DFT results

With DFT-r2SCAN, we obtain for Rh3SbTe [Pmc21] a mean Bader basin volume (Rh) of 17.8 Å³, a mean Bader basin volume (Sb) of 19.1 Å³ and a mean Bader basin volume (Te) of 24.9 Å³. Calculations on Ta3FeRu4 [Pmmm] with DFT-r2SCAN yield a states at Fermi level with spin-orbit coupling of 0.46 per eV per atom and a cohesive energy with spin-orbit coupling of 6.79 eV/atom.